[MACE-MPA-0+D3(BJ) (machine-learned potential)] antiferrodistortive SrTiO3, -3% biaxial strain in the (001) plane: lowest zone-centre optic mode frequency (negative when imaginary) = -160.4 cm^-1
[GGA-PBE] ordered SnSSe0.5Te0.5, 2D sheet: average distance from each atom to its closest neighbor = 2.694 angstrom, thickness t measured between outermost atomic centres = 3.337 angstrom, lattice parameter a = 3.818 angstrom, lattice constant b = 6.681 angstrom, ⟨d⟩ from the Sn site to its 6 NNs = 2.731 angstrom